| Crystal | Space group | Case | Method | Remark | Result |
|---|---|---|---|---|---|
| Zr₂AgGa | P4/mmm, tetragonal | - | DFT-r2SCAN | - | volumetric mass density 7.822 g/cm3; average distance from each atom to its closest neighbor 2.944 Å; lattice parameter a 3.072 Å; c 8.097 Å; mean distance d_avg of the 12 nearest atoms from the Ga site 2.970 Å |
| ordered In₁.₅Al₀.₅S₃ | Cm, monoclinic | under 4 GPa pressure | rVV10 | without LO-TO splitting | highest phonon wavenumber at q = 0 (without LO–TO splitting) 522 cm-1 |
| Nb₃Mo₄Cu | I4/mmm, tetragonal | - | DFT-HSE06 | - | B_0 220 GPa |
| ordered K₀.₂₅Rb₀.₇₅ClF | Amm2, orthorhombic | - | MS0 | - | formation enthalpy -1.89 eV atom⁻¹ |
| Ti3NbN4 | Pmm2 | - | GAM | - | average DOS within approximately ±0.2 eV of the Fermi level 0.474 states/eV per atom; spin polarization near the Fermi level 30.55 %; largest local magnetic moment (spin contribution) 0.630 μ_B |
| Ga₅Sb₃Te₃ | Pmm2, orthorhombic | at the lattice parameters of Al₅Sb₃Te₃ | sX-LDA | - | theoretical minimum direct energy gap 0.359 eV |
| BSiSbN₄ | R3, rhombohedral | - | DFT-r2SCAN | - | average electron effective mass 0.64 m_e |
| Y₂TiNbSi₂ | P4̄m2, tetragonal | - | optB88-vdW | - | formation enthalpy -0.66 eV atom⁻¹ |